DFT results

Q: What does DFT (r2SCAN) give for NdScGe (space group I4/mmm, no. 139)?
A: The largest phonon frequency in the Brillouin zone is 262 cm^-1, the ⟨ω_ph⟩ is 137 cm^-1, the Debye characteristic temperature from the first moment of the phonon spectrum is 263 K, the largest frequency gap in the phonon band structure is 0 cm^-1, the zero-point energy (ZPE) is 25.5 meV atom⁻¹ and the mass-specific isochoric heat capacity at 298 K is 0.275 J/g·K.

Q: What does DFT (r2SCAN) give for Ba3Cu2O5 (space group Immm, no. 71)?
A: The largest phonon frequency in the Brillouin zone is 529 cm^-1, the frequency of the highest longitudinal optical (LO) mode at the Γ point is 529 cm^-1, the ⟨ω_ph⟩ is 231 cm^-1, the Debye characteristic temperature from the first moment of the phonon spectrum is 442 K, the largest frequency gap in the phonon band structure is 0 cm^-1 and the zero-point energy (ZPE) is 42.9 meV atom⁻¹.

Task: estimate the DFT (r2SCAN) result for NbNiP (space group Pnma, no. 62) (remark: may be too low, without LO-TO splitting).
Answer: largest phonon frequency in the Brillouin zone 409 cm^-1

Q: What does DFT (r2SCAN) give for MgZnRhO4 (space group Imma) (remark: has imaginary modes; may be too low, without LO-TO splitting)?
A: The largest phonon frequency in the Brillouin zone is 681 cm^-1.